First-principles data

- CSi (space group F-43m), in shear on (111) along [-1-12], other stresses relaxed: r2SCAN Si-C bond length (most elongated bond of this type) under a shear strain of 17.5% 1.923 Å, Si-C bond length (most elongated bond of this type) under a shear strain of 21% 1.944 Å, Si-C bond length (most elongated bond of this type) under a shear strain of 24.5% 1.972 Å, Si-C bond length (most elongated bond of this type) under a shear strain of 28% 2.010 Å, Si-C bond length (most elongated bond of this type) under a shear strain of 30.4% 2.050 Å, Si-C bond length (most elongated bond of this type) under a shear strain of 31.5% 2.067 Å